We ran r2SCAN ΔSCF on r2SCAN+rVV10 geometries on an O atom (in CO; bonded to C; accepting an H bond from N) of reacted CO (turned into CH2NO (with NH2 from the slab, on Ga)) on NH2/H-terminated GaN(10-10) (one NH2 on each top-layer Ga, one H on each top-layer N) (adsorbed at an areal density of 1.01/nm²) (remark: not checked against measurements; other products may be lower) and found that its O 1s XPS chemical shift referenced to the O atom bonded to C in the free CO molecule is -7.29 eV, its initial-state contribution to the O 1s core-level shift relative to O bonded to C in gas-phase CO is -3.82 eV and its core-hole screening part of the O 1s CLS relative to O bonded to C in an isolated CO molecule is -3.47 eV.